Simulation summary

Task: estimate the DFT-PBEsol result for Te4Se5 (space group P1, no. 1) (P1 order with 44% unlike pairs).
Answer: E_rel (reference: P1 ordering, 89% unlike pairs) 22.37 meV per atom